Calculated properties

* FeCu8 (I4/mmm, No. 139), (110) face, 10.7 Å film: r²SCAN (remark: not the ground state) specific surface energy 1.66 J m-2
* ScZn2Ga2 (I4/mmm, No. 139), (100) face, 7.8 Å film: DFT-LDA (remark: doubtful) N(E) within ~0.2 eV of EF 0.675 states/eV per atom
* Zr2TiPdTe8, freestanding sheet: HSEsol conduction band minimum below the vacuum level 4.71 eV
* tetragonal sodium borohydride (P42/nmc, No. 137), (110) face, 9.0 Å film: GGA-PBEsol calculated minimum direct band gap 6.051 eV
* FePt4Ni4 (I4/mmm, No. 139): EAM (force field) incompressibility 201 GPa
* LaMnAl11 (P-1, No. 2), zinc incorporated on the aluminum sublattice (Zn_Al) (next to 10 Al), 1 in 22: HSE N(E) within ~0.4 eV of EF 0.355 states/eV per atom
* NbCrTe5 (P21/m), (010) surface, 7.6 Å film: r²SCAN highest spin moment of any atom 3.307 Bohr magnetons
* In5Ga3Te4Se4 (Cm, No. 8), freestanding sheet, 2 layers: HSE06+D3(BJ) (remark: doubtful) valence band maximum below the vacuum level 5.43 eV